DFT results

InC (#194); DFT (PBEsol); density: 6.638 g cm⁻³; average nearest-neighbour interatomic distance: 2.214 Å; lattice constant a: 3.834 Å; lattice parameter c: 4.984 Å; mean bond length between the In site and its 5 nearest neighbours: 2.325 Å